PBEsol gives Mg2SnSiN4 (I-42m) (+1% uniaxial strain along [001]) a computed smallest direct gap of 1.822 eV.
r²SCAN gives YBaSe₂H (#123) an atomic volume of 26.5 Å³/atom.